{"compound": "InPtTh", "space_group": "P-62m", "system": "(10-10) surface, film 19.5 angstroms in thickness", "method": "r²SCAN+SOC", "near-Fermi-level density of states (DOS, window half-width ≈ 0.2 eV) [states/eV per atom]": 0.589}
{"compound": "Hf2FeIn", "space_group": "P4/mmm", "system": "(110) surface, 6.4 Å film", "method": "DFT (PBEsol)", "remark": "doubtful", "near-Fermi-level density of states (DOS, window half-width ≈ 0.2 eV) [states/eV per atom]": 0.986}
{"compound": "NiAuIn2", "space_group": "P-3m1", "system": "(11-20) surface, 4.2 Å film", "method": "DFT (PBEsol)", "near-Fermi-level density of states (DOS, window half-width ≈ 0.2 eV) [states/eV per atom]": 0.588}
{"compound": "Nb8Pt", "space_group": "I4/mmm", "system": "(110) surface, 13.7 Å film", "method": "r2SCAN meta-GGA", "near-Fermi-level density of states (DOS, window half-width ≈ 0.2 eV) [states/eV per atom]": 0.990}
{"compound": "Pt2Ni3Sn4", "space_group": "P3m1", "system": "(11-20) surface, 4.2 Å film", "method": "r2SCAN meta-GGA", "near-Fermi-level density of states (DOS, window half-width ≈ 0.2 eV) [states/eV per atom]": 0.677}
{"compound": "GaNiV", "space_group": "P6_3/mmc", "system": "(11-20) surface, film 8.2 angstroms in thickness", "method": "DFT (PBEsol)", "near-Fermi-level density of states (DOS, window half-width ≈ 0.2 eV) [states/eV per atom]": 0.802}
{"compound": "niobium", "space_group": "Cccm", "system": "(001) surface, film 21.6 angstroms in thickness", "method": "HSE06 hybrid DFT", "near-Fermi-level density of states (DOS, window half-width ≈ 0.2 eV) [states/eV per atom]": 0.909}
{"compound": "Ag5Cu4", "space_group": "P31m", "system": "(10-10) surface, 8.3 Å film", "method": "HSE06 hybrid DFT", "remark": "doubtful", "near-Fermi-level density of states (DOS, window half-width ≈ 0.2 eV) [states/eV per atom]": 0.207}
{"compound": "F6NaRh", "space_group": "Fm-3m", "system": "(001) surface, film 8.3 angstroms in thickness", "method": "DFT (PBEsol)", "near-Fermi-level density of states (DOS, window half-width ≈ 0.2 eV) [states/eV per atom]": 0.970, "spin polarisation of the electronic states near the Fermi level [%]": -99.99, "largest local spin magnetic moment μ_spin [μB]": 1.016}
{"compound": "CoNi5Zn6", "space_group": "Cmmm", "system": "(010) surface, film 17.4 angstroms in thickness", "method": "r2SCAN meta-GGA", "near-Fermi-level density of states (DOS, window half-width ≈ 0.2 eV) [states/eV per atom]": 0.440}
{"compound": "GdHg", "system": "(110) film, ≈13 Å thick, Gd → Lu substitution at the outermost Gd sites", "method": "r2SCAN meta-GGA", "near-Fermi-level density of states (DOS, window half-width ≈ 0.2 eV) [states/eV per atom]": 0.790, "spin polarisation of the electronic states near the Fermi level [%]": 21.32, "largest local spin magnetic moment μ_spin [μB]": 7.472}
{"compound": "Co2La2Mg", "space_group": "P4/mbm", "system": "(100) surface, film 10.9 angstroms in thickness", "method": "HSEsol+SOC", "near-Fermi-level density of states (DOS, window half-width ≈ 0.2 eV) [states/eV per atom]": 0.524}
{"compound": "Ag2Ca4GaZn", "space_group": "R-3m", "system": "(11-20) surface, film 10.3 angstroms in thickness", "method": "WC", "near-Fermi-level density of states (DOS, window half-width ≈ 0.2 eV) [states/eV per atom]": 0.701}
{"compound": "N2Sc2Zr", "space_group": "R-3m", "system": "(11-20) surface, film 6.4 angstroms in thickness", "method": "r²SCAN+SOC", "near-Fermi-level density of states (DOS, window half-width ≈ 0.2 eV) [states/eV per atom]": 0.614}
{"compound": "GeN2SiV4", "space_group": "P-6m2", "system": "(11-20) surface, film 5.9 angstroms in thickness", "method": "DFT-LDA", "near-Fermi-level density of states (DOS, window half-width ≈ 0.2 eV) [states/eV per atom]": 1.025}
{"compound": "Ga3NbTi4", "space_group": "I4/mmm", "system": "(100) surface, film 10.9 angstroms in thickness", "method": "r2SCAN meta-GGA", "near-Fermi-level density of states (DOS, window half-width ≈ 0.2 eV) [states/eV per atom]": 0.779}
{"compound": "Co3Pd", "system": "(0001) film, thickness: approx. 8 Å", "method": "PBEsol+SOC", "near-Fermi-level density of states (DOS, window half-width ≈ 0.2 eV) [states/eV per atom]": 0.777, "largest local spin magnetic moment μ_spin [μB]": 1.795, "largest absolute orbital contribution to an atom's magnetic moment [μB]": 0.083}
{"compound": "BaPPd", "space_group": "I4_1md", "system": "(100) surface, film 8.7 angstroms in thickness", "method": "DFT (PBEsol)", "near-Fermi-level density of states (DOS, window half-width ≈ 0.2 eV) [states/eV per atom]": 0.705}
{"compound": "CaPd2Sn", "system": "(001) film, film thickness ~11 Å, plane indexed on the ordered lattice, Sr replacing the outermost Ca atoms", "method": "DFT (PBEsol)", "near-Fermi-level density of states (DOS, window half-width ≈ 0.2 eV) [states/eV per atom]": 0.394}
{"compound": "CoNi3", "space_group": "R-3m", "system": "(11-20) surface, 6.1 Å film", "method": "r2SCAN meta-GGA", "near-Fermi-level density of states (DOS, window half-width ≈ 0.2 eV) [states/eV per atom]": 1.024, "spin polarisation of the electronic states near the Fermi level [%]": -75.95, "largest local spin magnetic moment μ_spin [μB]": 2.126}
{"compound": "CrIr", "space_group": "P-6m2", "system": "(11-20) surface, film 9.3 angstroms in thickness", "method": "r²SCAN+rVV10", "remark": "doubtful: the cells may be in different spin or electronic states, so their differences needn't come from the stated change", "near-Fermi-level density of states (DOS, window half-width ≈ 0.2 eV) [states/eV per atom]": 0.863}
{"compound": "AuHfZn4", "space_group": "P6/mmm", "system": "(11-20) surface, film 8.6 angstroms in thickness", "method": "r2SCAN meta-GGA", "near-Fermi-level density of states (DOS, window half-width ≈ 0.2 eV) [states/eV per atom]": 0.439}
{"compound": "Co3Ni", "space_group": "Pm-3m", "system": "(111) surface, film 10.0 angstroms in thickness", "method": "r2SCAN meta-GGA", "near-Fermi-level density of states (DOS, window half-width ≈ 0.2 eV) [states/eV per atom]": 0.836, "largest local spin magnetic moment μ_spin [μB]": 1.985}
{"compound": "In3Mg2Y", "space_group": "Cmmm", "system": "(100) surface, film 6.8 angstroms in thickness", "method": "MS0", "remark": "doubtful", "near-Fermi-level density of states (DOS, window half-width ≈ 0.2 eV) [states/eV per atom]": 0.584}